First-principles data

[r²SCAN+U on a learned potential's paths] MgFe2PdO6 (space group R3), migration of the Mg vacancy, ion charge: 2, path: the easiest: migration barrier via the ion's own sites only = 4.03 eV
[r²SCAN on a learned potential's paths] Y4MgRh3O12 (space group P-1), Mg migration by the vacancy mechanism, path: the easiest: migration barrier via the ion's own sites only = 6.85 eV
[r²SCAN+rVV10 on a learned potential's paths] MgCd7Te8 (space group F-43m), Mg migration by the vacancy mechanism, charge: 2, path: the easiest: migration barrier via the ion's own sites only = 1.99 eV
[r²SCAN on a learned potential's paths] half-Heusler HfPdSn, migration of the Hf vacancy, path: the easiest: migration barrier via the ion's own sites only = 2.61 eV